DFT results

formula, symmetry, functional, E_form [eV/atom]
hexagonal ThRhSn, P-62m, DFT (r2SCAN), -1.0
rhombohedral Ta5Mo4Fe, R-3m, DFT (r2SCAN), -0.1
Sr2CaTeO6, P21/c, DFT (r2SCAN), -2.6
tetragonal Sc4In2O, I4/mmm, hybrid DFT (HSE06), -1.2
cubic Cs2TlCaBr6, Fm-3m, r²SCAN+rVV10, -1.7
CdSc2S4, Fd-3m, DFT (r2SCAN), -1.8
tetragonal ordered InAs0.25P0.75, I-42m, r²SCAN+rVV10, -0.3
tetragonal HfGeSe, P4/nmm, DFT (r2SCAN), -1.0
Zn(IO3)2, P21, r²SCAN+U, -0.7
orthorhombic Na2AuSb, Cmcm, DFT (r2SCAN), -0.5
orthorhombic Hg2CdTe2Se, Cmc21, r²SCANh, -0.4
monoclinic Y3InTe2, C2/m, r²SCAN+rVV10, -1.3
orthorhombic CsAuSe, Cmcm, rev-vdW-DF2, -0.8
monoclinic Pb5TeO8, P21/c, hybrid DFT (HSE06), -1.1
K2CuAs, Cmcm, hybrid DFT (HSE06), -0.4
L21 Pd2MnGe, -, DFT (r2SCAN), -0.4